First-principles data

According to DD-PBE0 on HSE06 geometries, the H-Ga pair (H_i–Ga_Si) in 4H-silicon carbide (4H polytype, charge -1, spin 1/2, on the quasi-cubic site of Si, about Cs symmetry, nucleus: Si with 4 C at 1.88 to 1.89 Å, 3.97 Å from the atom with the most spin) (remark: this charge is never the stable one; the isotropic part lacks core polarization) has an A_iso(²⁹Si) of -29.5 MHz and a ²⁹Si anisotropic HFCC A_aniso (A∥ = A_iso + 2A_aniso) of -3.20 MHz.

According to PBEsol on HSE06 geometries, the C-C pair (C_N–C_N) in sinoite (disilicon dinitride oxide) (charge 0, spin 1, about C1 symmetry, nucleus: Si with 1 O at 1.62 Å, 2 N at 1.72 to 1.73 Å and 1 C at 1.80 Å, 4.15 Å from the atom with the most spin) (remark: the isotropic part lacks core polarization) has an A_iso(²⁹Si) of 14.8 MHz and a ²⁹Si anisotropic HFCC A_aniso (A∥ = A_iso + 2A_aniso) of -0.57 MHz.

At the DD-PBE0 on HSE06 geometries level, the Sn-Se pair (Sn_Si–Se_Si) in diamond cubic silicon (space group Fd-3m) (charge +1, spin 1/2, about C3v symmetry, nucleus: Si with 3 Si at 2.34 Å and 1 Se at 2.51 Å, with the most spin, mean of 3 alike) (remark: probably depends on the cell's size; the isotropic part lacks core polarization) shows an A_iso(²⁹Si) of -21.0 MHz and a ²⁹Si anisotropic HFCC A_aniso (A∥ = A_iso + 2A_aniso) of -13.1 MHz.

According to HSE06, the O-S pair (O_i–S_O) in α-quartz silicon dioxide (charge +1, spin 1/2, about C1 symmetry, nucleus: Si with 3 O at 1.57 to 1.59 Å and 1 S at 2.17 Å, 2.17 Å from the atom with the most spin) (remark: the isotropic part lacks core polarization) has an A_iso(²⁹Si) of 17.7 MHz and a ²⁹Si anisotropic HFCC A_aniso (A∥ = A_iso + 2A_aniso) of 0.47 MHz.

According to PBEsol on HSE06 geometries, Tc on the Si site in β-silicon nitride (charge +2, spin 1/2, about Cs symmetry, nucleus: Si with 4 N at 1.71 to 1.78 Å, 3.05 Å from the atom with the most spin) (remark: the isotropic part lacks core polarization) has an A_iso(²⁹Si) of -31.0 MHz and a ²⁹Si anisotropic HFCC A_aniso (A∥ = A_iso + 2A_aniso) of -2.60 MHz.

According to DD-PBE0 on HSE06 geometries, interstitial Cr in zinc blende SiGe (space group F-43m) (an ordered alloy, charge +1, spin 5/2, about Td symmetry, nucleus: Si with 4 Ge at 2.40 Å, 6.07 Å from the atom with the most spin, mean of 12 alike) (remark: the isotropic part lacks core polarization) has an A_iso(²⁹Si) of -1.25 MHz and a ²⁹Si anisotropic HFCC A_aniso (A∥ = A_iso + 2A_aniso) of -0.16 MHz.